We ran DFT (PBEsol) on intermetallic TiFe2In (#123) (↑↓↑↓ spin order) and found that its magnetic moment is 0.00 μB/atom.